NaLiIn2O4 in I-4 by r2SCAN (remark: doubtful: the cell and its end members may not have kept one structure) => energy of mixing from NaInO2 and LiInO2 in the I-42d structure 20.35 meV/atom